Compound, Space group, Method, Computed least direct gap [eV]
Gd₂TiO₅, "Pnma, No. 62", HSE, 5.26